Calculated properties

We ran the study of doping limits (r2SCAN+rVV10, against HSE06's band edges) on orthorhombic Ba2ScInTe5 (Cmc21) and found that its p-type pinning level E_pin − E_VBM is -0.30 eV and its n-type doping limit below the conduction band minimum is 0.07 eV.